First-principles data

| crystal | space group | method | result |
|---|---|---|---|
| Ca2Ni7P4 | #31 | DFT (r2SCAN) | C44 58.7 GPa; C55 87.4 GPa; C66 73.5 GPa |
| Nb3Zr | #71 | DFT (r2SCAN) | C11 216 GPa; C12 118 GPa; C13 104 GPa; C22 178 GPa; C23 129 GPa; C33 206 GPa |